First-principles data

crystal	space group	functional	remark	ΔE_f [eV/atom]
BaSrCa2Se8	P422	PBEsol+D3(BJ)	doubtful: it includes the strain energy of another functional's geometry	-1.4
La4Ru3Cu	Pmm2	r2SCAN	-	-0.2
Y8Te3	R-3m, no. 166	SevenNet-0 (machine-learned potential)	-	-0.7
NbW3Se7Te	P3m1, no. 156	HSE06+D3(BJ)	doubtful: it includes the strain energy of another functional's geometry	-0.6